Ag<sub>3</sub>Cs<sub>2</sub>I<sub>7</sub> (Pm) | r²SCAN+rVV10 with independent particles and HSE06's gap | ε<sub>∞</sub> (IPA): 5.28 | polarization-dependent absorption edge shift: 1.93 eV | photovoltaic efficiency limit for an absorber thickness of 500 nm: 24.3 % | abs. coeff. (589 nm): 10.46 per μm
SrV<sub>2</sub>O<sub>6</sub> (strontium metavanadate) (C2/m) | r2SCAN | r2SCAN electronic dielectric constant: 3.74
CrSCl (chromium thiochloride) (Pmn2<sub>1</sub>) | r²SCAN+rVV10 | heat of formation: -1.16 eV atom⁻¹
CaCs<sub>2</sub>I<sub>4</sub> (I4/mmm) | HSE06 | computed direct band gap: 4.94 eV
Y2C2S (C2/m) | anisotropic Eliashberg theory in PBEsol | superconducting critical temperature T<sub>c</sub> (anisotropic Migdal–Eliashberg): 1.3 K
MgO<sub>8</sub>Ti<sub>2</sub>Zn<sub>3</sub> (Cc) | HSE06 | computed direct band gap: 3.81 eV
MoO<sub>3</sub>·H<sub>2</sub>O (Cmc2<sub>1</sub>) | r²SCAN+rVV10 | V/N: 10.2 A^3/atom
O<sub>4</sub>SnTi (Cmm2), temperature: 300 | Boltzmann equation in r²SCAN | average κ<sub>L</sub> (r2SCAN, 300 K): 13.1 W/(m·K)
CsTl3I4 (Pm-3m) | r²SCAN+rVV10 | V/N: 45.7 A^3/atom
Li2Au3Sn (P-3m1) | linear response in PBEsol | electron-phonon coupling strength: 0.56
BeFPSr (P4/nmm), temperature: 300 | PET-OMat, anharmonic (SCPH), static frequency at 300 K, on a structure that the potential relaxed and DFT didn't | static-limit frequency of the softest q = 0 optical phonon at 300 K from SCPH with a machine-learned force field: 103 1/cm
2H-CuAlO2 (P63/mmc) | r2SCAN | heat of formation: -2.29 eV atom⁻¹
ZnGa2S4 (I-42m) | r2SCAN | calculated density: 3.80 g/cm^3 | formation energy with respect to competing phases: 8 meV atom⁻¹ | cohesion energy: 3.59 eV atom⁻¹; vs experiment: ZnGa2S4 (phase not stated): density 3.8 g/cm³ (structure assignment uncertain)
SSe<sub>3</sub>Ti<sub>3</sub> (P6<sub>3</sub>/m) | r2SCAN | heat of formation: -1.47 eV atom⁻¹
BiCl<sub>2</sub>F<sub>2</sub>Rb (P2<sub>1</sub>/m) | r2SCAN | electronic contribution to the dielectric constant: 2.85
Li2Dy3O(BO3)3 (P1) | HSE06 (remark: 4f levels left out) | computed direct band gap: 5.72 eV
dolomite-type B<sub>2</sub>BaO<sub>6</sub>Sn | r²SCAN, quasi-harmonic to first order | α<sub>V</sub>/3 at 300 K (r2SCAN): 3.2 10⁻⁶/K | linear thermal expansivity α averaged from 300 K to 1000 K using the r2SCAN meta-GGA: 4.3 10⁻⁶/K | r2SCAN-calculated mean Grüneisen constant at 300 K: 0.45; vs experiment: linear thermal expansion coefficient 5.4 10⁻⁶/K (dolomite type, ceramic)
BiPbRh<sub>4</sub>Sc<sub>2</sub> (P4/mmm) | PBEsol | total magnetic moment per atom: 0.00 μB per atom
Y3GaN (Pm-3m) | anisotropic Eliashberg theory in PBEsol | superconducting critical temperature T<sub>c</sub> (anisotropic Migdal–Eliashberg): 0.0 K
Mo2FeB2 (P4/mbm) | r2SCAN | calculated density: 8.50 g/cm^3 | formation energy with respect to competing phases: -31 meV atom⁻¹ | cohesion energy: 6.11 eV atom⁻¹ | DOS at the Fermi level: 0.38 per eV per atom; vs experiment: density 8.441 g/cm³
SSe<sub>2</sub> (P3m1) | rev-vdW-DF2 | total magnetic moment per atom: 0.00 μB per atom
AuNaS<sub>2</sub> (C2/m) | r²SCAN, of the electrons alone, at long wavelengths | birefringence Δn: 1.540
La2Lu3Pd2Ag2 (I4/mmm) | r2SCAN | V/N: 24.0 A^3/atom
KAuF<sub>4</sub> (potassium tetrafluoroaurate(III)) (I4/mcm) | r2SCAN | total magnetic moment per atom: 0.00 μB per atom
F<sub>4</sub>KOTa (Immm) | r2SCAN | V/N: 18.7 A^3/atom
BrCl<sub>2</sub>Li (C2/m) | r²SCAN+rVV10 | heat of formation: -1.10 eV atom⁻¹
Ba2OsC2 (P-3m1) | PBE | V/N: 24.0 A^3/atom
La<sub>2</sub>O<sub>4</sub>TeTh (P4/mmm), temperature: 300 | Boltzmann equation in PET-MAD, on a structure that the potential relaxed and DFT didn't | proportion of lattice thermal conductivity due to interband phonon tunnelling at 300 K (Boltzmann transport, machine-learned interatomic potential): 2 % | four-phonon scattering fraction for heat-carrying phonons at 300 K (BTE, MLIP): 5 % | κ-weighted median phonon MFP (MLIP, BTE, 300 K): 31.6 nm
B<sub>2</sub>Ir<sub>2</sub>Na (Fddd) | r²SCAN, for the best-conducting or the mean polarisation | lowest plasmon energy (best-conducting or mean polarization): 13.12 eV
Br<sub>6</sub>CdCs<sub>2</sub>Sr (P-3m1) | r2SCAN | position of the strongest Raman peak above 50 cm⁻¹: 147 1/cm | Raman scattering efficiency of the strongest peak above 50 cm⁻¹: 153.9 10⁻⁹ per cm and steradian | total Raman dS/dΩ (non-LO modes with ω > 50 cm⁻¹): 288.8 10⁻⁹ per cm and steradian | area of the most intense Raman band as a percentage of the total spectral area: 53 % | maximum zone-center phonon frequency without the nonanalytic correction: 185 1/cm
wolframite indium orthotantalate (P2/c) | HSE06 | computed direct band gap: 5.42 eV
LaZnGeO (P4/nmm) | r2SCAN | V/N: 19.1 A^3/atom